Calculated properties

V2Mo3 [R-3m, No. 166] / PET-OMat-S (machine-learned potential) / polycrystalline shear modulus in the Voigt-Reuss-Hill approximation: 74.52 GPa / E_VRH: 201.4 GPa / single-crystal elastic constant C11: 320.5 GPa / single-crystal elastic constant C12: 171.0 GPa / single-crystal elastic constant C13: 188.8 GPa / single-crystal elastic constant C33: 296.4 GPa
SrLaZn2Si2 [P-3m1] / r2SCAN / isotropically averaged Drude plasma energy: 2.377 eV / intraband plasma energy for polarisation parallel to the basal plane: 2.857 eV / Drude plasma energy ħω_p along the c axis: 0.793 eV / ρ × λ (directional average): 31.30 10⁻¹⁶ Ω m² / ρλ perpendicular to the c-axis: 21.89 10⁻¹⁶ Ω m² / ρλ along the c-axis: 223.7 10⁻¹⁶ Ω m²
AlBN2 [P-4m2, No. 115], external pressure of 2.5 GPa / B1WC / calculated direct band gap: 4.297 eV
Cd3Zn2STe4 [R3m] / PBEsol / effective mass of electrons: 0.07 m0
HfVO4 [I41md] / PBEsol / formation energy per atom: -2.90 eV atom⁻¹
BaSbAs [P3m1, No. 156] / r2SCAN / formation energy per atom: -0.85 eV atom⁻¹
Cu5Al [P-62m, No. 189] / rev-vdW-DF2 (remark: doubtful: it includes the strain energy of another functional's geometry) / formation energy per atom: -0.12 eV atom⁻¹
BeHg2Cd2S5 [Imm2] / PET-OMAD-S (machine-learned potential) / softest optical mode frequency at q = 0 (negative if unstable): 16.31 cm-1
Ti6Ni4InGa [I4/mmm] / PET-OMat-S (machine-learned potential) / formation energy per atom: -0.33 eV atom⁻¹
Cu2InScSe3S [P1, No. 1] / LDA / hole eff. mass (directional harmonic avg.): 1.575 m0
Ni2AgAl3 [Cmmm, No. 65] / GAM (remark: without LO-TO splitting) / ω_max(Γ): 358 cm-1
SrZn2Ge2 [P-3m1, No. 164] / PBEsol / D(E) averaged from about 0.2 eV below to about 0.2 eV above EF: 0.508 states/eV per atom / isotropically averaged Drude plasma energy: 4.789 eV / intraband plasma energy for polarisation parallel to the basal plane: 5.239 eV / Drude plasma energy ħω_p along the c axis: 3.732 eV / ρ × λ (directional average): 13.82 10⁻¹⁶ Ω m² / ρλ perpendicular to the c-axis: 11.41 10⁻¹⁶ Ω m²
CoPdGe4 [R-3m] / HSE06 / formation energy per atom: -0.10 eV atom⁻¹
FrCsAt2 [P4/mmm, No. 123] / r2SCAN / atomic volume: 53.9 Å^3/atom
NiGaSn [F-43m, No. 216] / PBEsol (remark: without LO-TO splitting) / ω_max(Γ): 202 cm-1
Bi2InTe3SeCl [Cm, No. 8] / HSE06 (remark: doubtful: it includes the strain energy of another functional's geometry) / enthalpy of mixing ΔH_mix from the C2/m end members Bi2InSe4Cl and Bi2InTe4Cl: 2.506 meV atom⁻¹